First-principles data

r2SCAN-L run on Nb2Fe3Co [R-3m] (remark: doubtful: it includes the strain energy of another functional's geometry) finished: energy of formation = -0.08 eV/atom
MS0 run on InGaAl4P6 [P3m1] finished: volume = 21.4 Å³/atom
LDA run on Zr2InN MAX phase (remark: without LO-TO splitting) finished: top optical phonon = 543 cm-1
PBEsol run on Hf2MoNi [P4/mmm] (remark: doubtful: differences from other cells or methods may come from unequal k-meshes, smearings or other settings) finished: lowest optical phonon at the zone centre (negative if imaginary) = 76.38 cm⁻¹
r²SCAN run on wurtzite BeO, +1% uniaxial strain along [1-100] finished: lowest optical phonon at the zone centre (negative if imaginary) = 339.4 cm⁻¹, mean electronic relative permittivity = 2.949, long-wavelength refractive index (mean over directions) = 1.717; vs experimental value: unstrained BeO (P63mc): electronic permittivity 3 (optical dielectric constant); unstrained BeO (bromellite (wurtzite type), P63mc): refractive index 1.719 (at 589 nm)
HISS run on MnPtF6 [R-3], +2% uniaxial strain along [11-20] finished: largest spin moment on one atom = 4.472 μB
r²SCAN run on BaSrAg2P2 [P-3m1], -3.6% biaxial strain in the (0001) plane finished: lattice constant a = 4.295 Å, lattice constant c = 8.862 Å, density = 5.896 g/cm³, mean distance to the nearest neighbour = 2.760 Å, shortest distance from Ba to its first shell of neighbours = 3.392 Å, longest distance from Ba to its first shell of neighbours = 3.404 Å
PET-OMat-S (machine-learned potential) run on Mg2CdZnS4 [P3m1] finished: volume = 23.1 Å³/atom